DFT results

| formula | system | theory | remark | result |
|---|---|---|---|---|
| a 4-atom Cu cluster on Si(100)-(2×1), with one H on each dimer atom | lowest form found, unreacted with the surface | HSE06+D3(BJ)//r2SCAN+rVV10 | the same calculation in r2SCAN+rVV10 missed its lab check; rests on an intact structure that is metastable against reacting with the surface; the flat form isn't level | average binding energy per atom of the supported cluster, free-atom reference (positive = bound) 2.31 eV; binding energy relative to separate adsorbed clusters of 2 and 2 atoms (positive if bound) 0.80 eV |
| a 4-atom Pt cluster on Ta(110) | lowest form found, unreacted with the surface | GGA-PBEsol | the same calculation in r2SCAN+rVV10 missed its lab check; the program warned about an electronic state | average binding energy per atom of the supported cluster, free-atom reference (positive = bound) 7.67 eV |
| Pt_2 on clean Ge(100)-p(2×2) with buckled dimers | lowest-energy configuration found, surface reaction allowed | rev-vdW-DF2 | the same calculation in r2SCAN+rVV10 missed its lab check; may include a change of the surface itself; it reacts with the surface, and a lower structure may well be missing; the program warned about an electronic state | average binding energy per atom of the supported cluster, free-atom reference (positive = bound) 5.81 eV |
| supported Pt_3 cluster on bare MgO(100) | most stable configuration found, no reaction with the surface | GGA-PBEsol | the same calculation in r2SCAN+rVV10 missed its lab check; the program warned about an electronic state | average binding energy per atom of the supported cluster, free-atom reference (positive = bound) 3.94 eV |
| adsorbed Rh cluster of size n = 4 on an isolated MoS2 monolayer with a 1/16 fraction of S vacancies in its top S plane | most stable configuration found, no reaction with the surface | HSE06+D3(BJ)//r2SCAN+rVV10 | the same calculation in r2SCAN+rVV10 missed its lab check; rests on an intact structure that is metastable against reacting with the surface | average binding energy per atom of the supported cluster, free-atom reference (positive = bound) 3.75 eV |
| a 3-atom Sn cluster on α-cristobalite SiO2(101) with 4.9 F per nm² | lowest form found, unreacted with the surface | GGA-PBEsol | the same calculation in r2SCAN+rVV10 missed its lab check; the program warned about an electronic state | average binding energy per atom of the supported cluster, free-atom reference (positive = bound) 2.08 eV |
| 3-atom Sb cluster on bare NiSi(010), in the setting Pnma, whose b is the shortest axis | lowest-energy configuration found, surface reaction allowed | r2SCAN+rVV10 | this method missed its lab check; it reacts with the surface, and a lower structure may well be missing; the thin slab distorts; the surface is metastable, as it has a lower form | average binding energy per atom of the supported cluster, free-atom reference (positive = bound) 3.71 eV |